Calculated properties

Calculations on VWO4 (110) (Cmmm) (terminated by half a layer of V, with O beneath) with r²SCAN yield a work function Φ of 4.05 eV.
Calculations on the (10-10) surface of ZrCuGa (P63/mmc) (ending in CuGa over 2 Zr) with r²SCAN yield a work function Φ of 4.88 eV.